{"compound": "ZnF₂ (bulk)", "space_group": "P42/mnm", "system": "etch reaction ZnF2(s) + iPrOH(g) → ZnF(OiPr)(g) + HF(g)", "method": "HSE06-D3(BJ)//r2SCAN+rVV10", "remark": "only r2SCAN+rVV10 has a lab check's verdict", "net reaction energy per atom removed [eV]": 2.86}
{"compound": "initially adsorbate-free Al(111) slab with F added at an areal density of 7.3 nm⁻²", "system": "recoil ejection of AlF from the surface, whole AlF group kicked along the outward surface normal, 3 Al–F bonds to the surface, group's Al atom 1.58 Å below the topmost atom, 0.83 nm² cell, 0 K", "method": "r²SCAN", "mean Al-F bond length between it and the substrate before the kick [Å]": 1.72, "d(Al-F) within the group, prior to the kick [Å]": 1.63, "summed Bader atomic charges of the moiety before the momentum kick [e]": 1.69, "net atomic charge from Bader analysis of the Al atom about to be kicked [e]": 2.52, "pre-recoil average Bader net charge of the fluorine atoms bonded to it [e]": -0.92}
{"compound": "CH₃OH* → CH₃* + OH* on Ru(0001) precovered with 5.9 O atoms/nm²", "system": "simulation cell of 1.02 nm² in the surface plane", "method": "rev-vdW-DF2", "remark": "this method missed its lab check on clean surfaces' barriers", "barrier height from the adsorbed reactant to the transition state [eV]": 1.95, "ETS − E(separately adsorbed products) [eV]": 1.93, "Ea,app (from the gas-phase reactant) [eV]": 0.92, "ETS(covered) − ETS(clean), both relative to the gas phase [eV]": -0.01}
{"compound": "wurtzite GaN", "system": "Ca-Be pair (Ca_{Ga}–Be_{Ga}), spin-polarized, total moment 1 μB at charge state +1 and 0 μB at charge state 0", "method": "DD-r2SCAN", "(+1/0) donor level above the valence band [eV]": 0.66, "(+1/0) donor level below the conduction band [eV]": 3.03}
{"compound": "Si₃N₄ (amorphous, surface NH₂: 4.3 nm⁻², surface NH: 4.3 nm⁻²)", "system": "etch step (*N)2(*NH)Si(NH2) + HF(g) + H2O(g) → (*N)(*NH)SiF(NH2) + *NH + H2O(g) (HF breaking the Si-N back bond (to *N), with H2O as the proton's relay), scission of the 1.81 Å bond at the Si with starting Si-N bonds of 1.71, 1.71, 1.81 and 1.85 Å, in-plane cell area 1.16 nm²", "method": "HSE06-D3(BJ)//r2SCAN+rVV10", "remark": "one patch of a glass that a learned potential made; one site of one small amorphous model; the surface is metastable, as it has a lower form", "calculated electronic gap of the starting thin slab model, counting surface states [eV]": 4.34, "vacuum-referenced highest occupied eigenvalue of the slab prior to the step [eV]": -5.17, "lowest unoccupied level of the slab relative to the vacuum level before reaction [eV]": -0.83}
{"compound": "hexagonal La₂O₃", "space_group": "P3̄m1, no. 164", "system": "vanadium-for-La substitution, overall spin moment 3 μB when the defect charge is -1, 4 μB when it is -2, metastable arrangement when it is -1", "method": "r²SCAN", "remark": "it has rearranged away from the named sites", "offset ΔQ of the potential energy curve minima for charge states -1 and -2 [amu^½ Å]": 2.93, "maximum atomic displacement between charge states -1 and -2 [Å]": 0.29}
{"compound": "16-formula-unit anatase TiO₂ cell containing 1 substitutional Gd_Ti and 1 interstitial H_i", "system": "lowest-energy configuration found, zero stress, space group Pm", "method": "r2SCAN+rVV10", "remark": "not checked against measurements", "min. lattice const. [Å]": 3.792, "length of the intermediate cell axis [Å]": 3.802, "lattice constant along the longest crystallographic axis [Å]": 9.760, "volume per f.u. [Å³]": 35.18, "greatest distance of any atom from its ideal site [Å]": 0.61}
{"compound": "the transition state of the gas-phase protolysis Sn(CH3)3(OH) + H2O → Sn(CH3)2(OH)2 + CH4", "system": "singlet path", "method": "ωB97X-D3(BJ)", "r_H–C (forming bond) [Å]": 1.48, "forming-bond H-C Mayer BO": 0.41}
{"compound": "O₂ adsorbed on α-Al₂O₃(0001) fluorinated to 5.1 terminal (μ1) F and 5.1 bridging F per nm²", "system": "adsorbed as the whole molecule, 0.73 per square nanometre", "method": "r2SCAN+rVV10", "remark": "not checked against measurements", "energy of adsorption, negative when adsorption is favorable [eV]": -0.20}
{"compound": "gas-phase ligand exchange Ti(N(CH3)2)2Cl2 + AlH3 → TiH(N(CH3)2)2Cl + AlH2Cl", "method": "ωB97M-V on a saddle from the learned potential OrbMol-v2", "remark": "not checked against measurements; DFT didn't confirm this saddle", "saddle-point electronic energy relative to the reactant asymptote on the singlet PES (step 1 of 2) [kJ mol⁻¹]": -71.5}
{"compound": "the reaction Mo(CH2CHCHCH2)3* + O* → Mo(CH2CHCHCH2)2* + CH2CHCH(CH2)O* on Mo(110) precovered with 9.1 O per nm²", "system": "1.75 nm² cell", "method": "RPBE//rev-vdW-DF2", "remark": "the barrier may be too high, as the path starts above the reactants' lowest state; the layer rearranges into a higher form than its reference, and a lower one may exist; only an estimate, as no saddle converged", "activation barrier from reactants adsorbed at infinite separation [eV]": 3.26}
{"compound": "α-cristobalite SiO₂(101) surface with 4.9 single silanol groups per nm²", "system": "band of the symmetric Ir-C stretch of CH bonded to two C and Ir (one mode per cell) at the reacting site after the step O-H* + Ir(MeCp)(chd) → O-Ir(chd)* + MeCpH (chd = 1,3-cyclohexadiene), lateral cell size 1.6 nm²", "method": "GGA-PBEsol", "remark": "the product may have lower forms", "mean internuclear distance r of the bonds taking part in the stretch [Å]": 2.097}